Crystal, Symmetry, Case, Functional, Remark, Result
SrLa2AlC, P4/mmm, on the lattice of SrLa2AlO, r2SCAN+D4, -, mean density of states in a window of roughly ±0.2 eV centred on EF 0.959 states/eV per atom
IrPrPt, No. 74, -, GGA-PBEsol, -, mean density of states in a window of roughly ±0.2 eV centred on EF 2.540 states/eV per atom; spin polarization near EF 72.34 %; highest spin magnetic moment among all atomic sites 2.002 μ_B
Nb3Sb, Pm-3n, at 2 GPa, r²SCAN, -, mean density of states in a window of roughly ±0.2 eV centred on EF 0.496 states/eV per atom; Voigt–Reuss–Hill shear modulus 91.90 GPa; Hill-averaged Young's modulus 237.5 GPa; single-crystal elastic constant C11 348.1 GPa; single-crystal elastic constant C12 111.4 GPa; single-crystal elastic constant C44 77.53 GPa
AgAuBaMg, No. 160, -, GGA-PBEsol, -, mean density of states in a window of roughly ±0.2 eV centred on EF 0.507 states/eV per atom; mean Fermi speed 5.861 10⁵ m/s; Voigt–Reuss–Hill shear modulus 19.89 GPa; Hill-averaged Young's modulus 51.51 GPa; single-crystal elastic constant C11 83.80 GPa; single-crystal elastic constant C12 36.98 GPa
Ti3SnC, Pm-3m, -, GAM, -, mean density of states in a window of roughly ±0.2 eV centred on EF 1.151 states/eV per atom; Voigt–Reuss–Hill shear modulus 34.23 GPa; Hill-averaged Young's modulus 95.47 GPa; single-crystal elastic constant C11 171.4 GPa; single-crystal elastic constant C12 140.1 GPa; single-crystal elastic constant C44 57.38 GPa
InTi3, No. 123, -, vdW-DF3-opt1, -, mean density of states in a window of roughly ±0.2 eV centred on EF 1.695 states/eV per atom; mean Fermi speed 1.927 10⁵ m/s
Ge2NY4, No. 139, -, optB86b-vdW, -, mean density of states in a window of roughly ±0.2 eV centred on EF 0.727 states/eV per atom
CuNi2Ru, No. 187, -1.5% [1-100] uniaxial strain, OFR2, -, mean density of states in a window of roughly ±0.2 eV centred on EF 1.075 states/eV per atom; mean Fermi speed 3.202 10⁵ m/s
Al5Bi2P3, No. 160, -, BEEF-vdW, -, mean density of states in a window of roughly ±0.2 eV centred on EF 0.087 states/eV per atom
MoSi6W2, No. 69, -, GGA-PBEsol, -, mean density of states in a window of roughly ±0.2 eV centred on EF 0.080 states/eV per atom; Voigt–Reuss–Hill shear modulus 197.6 GPa; Hill-averaged Young's modulus 460.0 GPa; VRH Poisson's ratio 0.164; polycrystalline longitudinal elastic wave velocity vl 7.497 km/s; polycrystalline transverse sound velocity 4.752 km/s
HfTa4Ti, No. 216, lattice fixed to that of HfZrTa4, r²SCAN, -, mean density of states in a window of roughly ±0.2 eV centred on EF 2.417 states/eV per atom; directionally averaged bare plasma frequency 3.998 eV; orientationally averaged ρλ figure of merit 7.236 10⁻¹⁶ Ω m²
fluorite-type NiSi2, -, "+2.25% shear, axes [110] and [001]", GGA-PBEsol, -, mean density of states in a window of roughly ±0.2 eV centred on EF 0.301 states/eV per atom; mean Fermi speed 6.435 10⁵ m/s; total energy per atom referenced to zero strain 1.543 meV per atom; shear stress 1.747 GPa
C4V3W, No. 38, -, r2SCAN+SOC, -, mean density of states in a window of roughly ±0.2 eV centred on EF 0.709 states/eV per atom
NSiTiW, No. 25, -, r2SCAN+D3(BJ)-ATM, -, mean density of states in a window of roughly ±0.2 eV centred on EF 0.311 states/eV per atom; mean Fermi speed 4.585 10⁵ m/s; directionally averaged bare plasma frequency 3.974 eV; orientationally averaged ρλ figure of merit 16.23 10⁻¹⁶ Ω m²
HfLi2Zr, No. 99, -, GGA-PBEsol, -, mean density of states in a window of roughly ±0.2 eV centred on EF 0.680 states/eV per atom; mean Fermi speed 2.684 10⁵ m/s; Voigt–Reuss–Hill shear modulus 20.83 GPa; Hill-averaged Young's modulus 51.65 GPa; single-crystal elastic constant C11 97.21 GPa; single-crystal elastic constant C12 6.75 GPa
infinite-layer CuO2Sr, No. 123, +1.6% biaxial (001) strain at constant perpendicular cell length, r²SCAN, -, "mean density of states in a window of roughly ±0.2 eV centred on EF 0.182 states/eV per atom; mean Fermi speed 6.710 10⁵ m/s; total energy per atom referenced to zero strain 7.927 meV per atom; average in-plane normal stress (+ tensile, − compressive) 5.793 GPa"
HfZrCN, R3m, -, OFR2, -, mean density of states in a window of roughly ±0.2 eV centred on EF 0.241 states/eV per atom; mean Fermi speed 8.494 10⁵ m/s
Zr4AuAg, P4/mmm, -, r²SCAN, -, mean density of states in a window of roughly ±0.2 eV centred on EF 0.488 states/eV per atom; directionally averaged bare plasma frequency 3.525 eV; in-plane Drude plasma frequency 3.526 eV; Drude plasma energy ħω_p along the c axis 3.521 eV; orientationally averaged ρλ figure of merit 19.94 10⁻¹⁶ Ω m²; (ρλ)_ab 19.80 10⁻¹⁶ Ω m²
CoCuNiSn2, No. 156, "(11-20) biaxial strain, ε = +2%", vdW-DF-cx, -, "mean density of states in a window of roughly ±0.2 eV centred on EF 0.620 states/eV per atom; total energy per atom referenced to zero strain 8.315 meV per atom; average in-plane normal stress (+ tensile, − compressive) 3.929 GPa"
AlBaCa2, No. 123, -, DFT-LDA, -, mean density of states in a window of roughly ±0.2 eV centred on EF 1.175 states/eV per atom; mean Fermi speed 2.944 10⁵ m/s
Ge4HfMoNi2, No. 99, -, r²SCAN, "doubtful: the cells may be in different spin or electronic states, so their differences needn't come from the stated change", mean density of states in a window of roughly ±0.2 eV centred on EF 0.470 states/eV per atom
Ga4NP2Sb, No. 115, -, TM, -, mean density of states in a window of roughly ±0.2 eV centred on EF 0.096 states/eV per atom
AuPt2Zn, No. 119, -, HISS, -, mean density of states in a window of roughly ±0.2 eV centred on EF 0.341 states/eV per atom; mean Fermi speed 7.451 10⁵ m/s
HfTe4, No. 124, -, HSE, -, mean density of states in a window of roughly ±0.2 eV centred on EF 0.103 states/eV per atom